Simulation summary

We ran HSE06 on interstitial lithium adjacent to a calcium substitutional on gallium in GaN (charge +1, spin 1/2, about Cs symmetry, nucleus: Ga with 4 N at 1.93 to 1.95 Å, 4.6 Å from the atom with the most spin, mean of 2 alike) and found that its nuclear quadrupole coupling constant (NQCC) of gallium-69 is -5.73 MHz, its nuclear quadrupole coupling asymmetry η is 0.50, its Voronoi spin population of the atom is 0.004 electrons, its atomic p spin population ρp (PAW sphere) is 0.004 electrons and its Nd↑ − Nd↓ in the atom's PAW sphere is 0.002 electrons.